Computed values

Crystal  Case  Method  Remark  Projectile depth d(t = 26 fs) [angstrom]  Projectile depth d(t = 30.2 fs) [angstrom]  Projectile depth d(t = 40.5 fs) [angstrom]  Projectile depth d(t = 56.5 fs) [angstrom]  Projectile depth d(t = 87.4 fs) [angstrom]  Projectile depth d(t = 118.2 fs) [angstrom]
initially adsorbate-free p(2×2) asymmetric-dimer Si(100) slab with F added at an areal density of 13.5 nm⁻²  one impact of a neutral 50 eV Ar atom, incident at 75° from the normal, on a line that passes 1.42 Å from F 0.9 Å above the top and 1.69 Å from F 0.3 Å above the top, slab at 0 K, depths below the host's highest atom, negative above it  r2SCAN molecular dynamics  one trajectory, not a mean  -2.85  -2.72  -2.45  -2.42  -2.78  -3.38